compound; symmetry; system; method; remark; result
intermediate in the gas-phase ligand metathesis Rh(CH3)2Cl + Al(CH3)3 → Rh(CH3)3 + Al(CH3)2Cl; -; singlet, with both the old and the new bonds; ωB97M-V//ωB97X-D3(BJ); not checked against measurements; enthalpy at 298 K relative to the separated reactants -181.4 kJ/mol
isolated Ni_ad on Pt(111) (biaxial tension, ε = 1.5%); -; -; transition-state theory on RPBE with PBEsol's prefactor; not checked against measurements; "rate per path of hopping in the easiest direction (25 °C) 8.3e+08 s⁻¹; rate per path of hopping in the easiest direction (100 °C) 4.5e+09 s⁻¹; rate per path of hopping in the easiest direction (250 °C) 3e+10 s⁻¹; rate per path of hopping in the easiest direction (400 °C) 8.8e+10 s⁻¹"
interstitial O near the interface of SiO2 on the polar faces of GaN; -; 6.2 Å into the amorphous SiO2 from interface 1, the Ga face, (0001), of GaN against SiO2, bonded to 1 O + 1 Si at charge +1, bonded to 1 Ga + 1 Si at charge -2; TASK; "one site in one model; its depth differs with its charge; the same calculation in HSE06 missed its lab check"; "transition level above valence band of GaN (0/-1) 0.16 eV; transition level above valence band of GaN (-1/-2) 2.05 eV"
GaN(10-10), otherwise clean, with a single In in the closest top site of the same kind not bonded to the site; -; reaction CH3* + H* → CH4(g) (recombinative desorption) at two bonded surface atoms (Ga-CH3 and N-H), 1.32 nm² cell; RPBE//r²SCAN+rVV10; r2SCAN+rVV10 missed its lab check on barriers; "activation barrier 2.36 eV; reverse barrier (from the adsorbed products) 1.18 eV"
alpha-MoO3; Pnma; interstitial Ar; DD-RSH-CAM; the guest may have taken a host atom's site; distance from the Ar atom to its nearest neighbour, Mo (charge -1) 2.61 Å
amorphous gallium-zinc oxide (1:1 Ga:Zn); -; "Ga atom (bonded to 4 O; 3.64 Å from the defect) at an O vacancy with one H 4.0 Å away (charge -1; as H on metal; the missing O was bonded to 2 Ga and 2 Zn; the metals nearest to the vacant site are Ga at 1.3 Å, Zn at 1.8 Å, Zn at 2.1 Å, Zn at 3.2 Å and Zn at 3.4 Å)"; DFT (r2SCAN); "not checked against measurements; a learned potential made the glass; metals trap two of the electrons; without the cell's charged background, about 0.2 eV higher per unit of positive charge; with the core hole its sign may differ"; "initial-state Ga 1s binding-energy shift (relative to its element's mean in the defect-free film) -0.18 eV; initial-state Ga 1s binding-energy shift (relative to the same atom without the defect) -0.10 eV"
monoclinic YAl3N4; Cm; K_Y center, an ordered alloy; DD-RSH-CAM; this charge state isn't settled; "distance from the K atom to its nearest neighbour, N (charge -1) 2.27 Å; displacement of the K atom from the lattice site (charge -1) 0.20 Å; distance from the K atom to its nearest neighbour, N (charge -2) 2.34 Å; displacement of the K atom from the lattice site (charge -2) 0.09 Å"
a-Al2O3/1L-WSe2 heterostructure; -; "Al atom (bonded to 6 O at 1.81 to 2.08 Å; 2.0 Å from the defect's centre; 3.4 Å into the amorphous Al2O3 from the interface) at an O dangling bond (backed by one Al) (charge -1; 1.7 Å into the amorphous Al2O3 from the interface) in a stack"; r²SCAN ΔSCF on HSE06+D3(BJ) geometries; "atoms' shifts narrowly missed their lab check; one small model of the interface; includes a wider rearrangement of the stack; a bond of the stack has broken; the defect has rebonded away from its first site; the frozen core made Al's shifts 12% off in test molecules"; core-level Al 2p binding-energy shift (relative to the same atom without the defect) -0.19 eV
bare wurtzite ZnO(10-10); -; "N atom (in C2H6N; bonded to 2 C, and to 2 Zn of the surface) of the adsorbed product of the step Zr(NMe2)4 → Zr(NMe2)3* + NMe2*, coverage 0.75 per nm²"; HSE06 ΔSCF on r²SCAN+rVV10 geometries; "not checked against measurements; the product may have lower forms"; core-level N 1s binding-energy shift (relative to N bonded to 2 C and Zr in gaseous Zr(NMe2)4) 0.27 eV
hexagonal Ti2AlN; P63/mmc; Re_Al center; RPBE on r²SCAN geometries; not checked against measurements; solution energy (against bulk Re and bulk Al) 1.14 eV
amorphous In-Ga-Zn oxide (In:Ga:Zn = 10:1:1); -; "O atom (bonded to 3 In and 1 Zn; 3.42 Å from the defect) at an O vacancy (charge 0; the missing O was bonded to 3 In; nearest metals In at 2.1 Å, In at 2.2 Å, In at 2.8 Å, In at 3.6 Å and In at 3.6 Å)"; LAK on r²SCAN geometries; "such values missed their lab check; a learned potential made the glass; it may ionize in a larger cell; includes a lasting rearrangement of the glass"; quadrupole coupling C_Q of ¹⁷O 2.63 MHz
monoclinic ZrO2; P21/c; Al on Zr's site next to Al on Zr's site, charge -1, spin 1/2, about C1 symmetry, nucleus: Zr with 7 O at 2.03 to 2.33 Å, 2.22 Å from the atom with the most spin; hybrid DFT (HSE06); this charge is never the stable one; "quadrupole coupling eQVzz/h of ⁹¹Zr 36.5 MHz; field-gradient asymmetry η 0.37; net spin on the atom (in its Voronoi cell) -0.006 electrons; net s spin on the atom (in its PAW sphere) -0.001 electrons; net d spin on the atom (in its PAW sphere) -0.006 electrons"
sigma-9 (114)[1-10] symmetric tilt grain boundary in bcc Mo containing As; -; one solute atom per 0.84 nm²; DFT (r2SCAN); only its sign was checked against measurements; "Rice-Wang change in the work of separation per solute atom (negative if embrittling) (solute at its most stable site on either fracture surface) -1.70 eV; change in the work of separation per area (solute at its most stable site on either fracture surface) -0.32 J/m²"
the gas-phase protolysis Nb(CH3)3Cl2 + HCOOH → Nb(HCOO)(CH3)2Cl2 + CH4; -; -; CCSD(T)//ωB97X-D3(BJ); the same calculation in ωB97M-V missed its lab check on transition metals' reaction enthalpies; reaction enthalpy at 298 K -144.4 kJ/mol
amorphous In-Ga-Zn oxide (In:Ga:Zn = 1:4:1); -; "13 O atoms (those within 4 Å of the defect) at an O vacancy holding one H (charge -1; as H on metal; the missing O was bonded to 3 Ga; nearest metals Ga at 1.5 Å, Ga at 2.1 Å, Ga at 2.4 Å, Ga at 3.7 Å and Ga at 3.8 Å)"; DFT (r2SCAN); "not checked against measurements; a learned potential made the glass; metals trap two of the electrons, and in HSE06 such forms are almost never as stable as charge +1; without the cell's charged background, about 0.2 eV higher per unit of positive charge"; mean initial-state O 1s binding-energy shift (relative to the same atoms without the defect) 0.00 eV
MoO2Cl2 on a GaN(10-10) slab terminated by one NH2 per top Ga atom and one H per top N atom; -; coverage 1.01 per nm², intact; r²SCAN+rVV10; -; "net Bader charge on the adsorbate -0.29 e; vacuum level shift on adsorption 1.82 eV"
gas-phase conversion of SiH3N(CH3)2 to SiH3NHN(CH3)2 via protonolysis by (CH3)2NNH2 with release of HN(CH3)2; -; -; r²SCAN-D4//ωB97X-D3(BJ); the same calculation in ωB97M-V missed its lab check on activation energies; activation enthalpy at 298 K (from separated reactants, singlet path) 77.4 kJ/mol
cubic BN; -; Si_i center, neutral; r²SCAN + T-matrix; not checked against measurements; lowest resonant phonon-scattering frequency (sharp or broad, from the scattering phase shifts) 5.8 THz
zinc-blende InP; F-43m; Fe migration by the vacancy mechanism, path: the lowest for long-range travel, on In's site, paired with a vacancy of In, charge -3; DFT (r2SCAN); -; migration barrier 1.52 eV
a-SiO2 (4.1 OH/nm²); -; "band of the symmetric C-H stretch of CH3 bonded to C (mixed with the symmetric C-H stretch of CH2 bonded to two C; one mode per cell) at the reacting site before the step O-H* + O-Si(nPr)Cl2* → (O)2Si(nPr)Cl* + HCl (earlier: Si(nPr)Cl3 binds at O-H and loses Cl as HCl), 1.5 nm² cell"; rev-vdW-DF2; one small patch, and a learned potential made the glass; mean length of the stretching bonds 1.102 Å
the reaction NH3* → NH2* + H* on Ru(0001) precovered with 1.3 cod per nm²; -; 1.59 nm² cell, cod: 1,5-cyclooctadiene; rev-vdW-DF2; "this method missed its lab check on clean surfaces' barriers; any barrier to entering the layer is left out"; energy of the transition state relative to the gas-phase reactant 0.24 eV
gaseous ZrCl3(dmae)⁻; -; doublet, anion of: trichloro(2-dimethylaminoethoxo)zirconium; ωB97X-D3(BJ); -; "shortest Zr-Cl distance (center to ligand) 2.466 Å; longest Zr-Cl distance (center to ligand) 2.503 Å; Zr-O distance 2.009 Å; Zr-N distance 2.514 Å; smallest Cl-Zr-Cl angle 96 degrees; largest Cl-Zr-Cl angle 120 degrees"
clean (001) face of TiSi2 in the C54 structure; -; "O atom (in C3CoO3; bonded to C, and to Ti of the surface; O-C 1.23 Å, O-surface Ti 2.11 Å) of reacted Co(CO)3(NO) (split into C3CoO3 (on Si and Ti), N (on Si and Ti) and O (on Si and Ti)), coverage 0.64 per nm²"; PBEsol ΔSCF on r²SCAN+rVV10 geometries; "its lab check passed, but had no case like this; the thin slab distorts; the surface is metastable, as it has a lower form; other products may be lower"; core-level O 1s binding energy (from the Fermi level, calibrated to one measured line) 532.00 eV
a single Ga adatom on TiN(111), with a full layer of O in the places of the next N; -; -; transition-state theory on RPBE with r²SCAN+rVV10's prefactor; "the same calculation in r2SCAN+rVV10 missed its lab check on barriers; an idealized termination; only a scale, as the barrier is under 3 kT"; "rate per path of hopping in the easiest direction (25 °C) 6e+11 s⁻¹; rate per path of hopping in the easiest direction (100 °C) 7.3e+11 s⁻¹; rate per path of hopping in the easiest direction (250 °C) 9.1e+11 s⁻¹; rate per path of hopping in the easiest direction (400 °C) 1e+12 s⁻¹"